DFT results

Mg4PdGa2 (Cmmm) was studied in r²SCAN, where its volume equals 19 Å³/atom.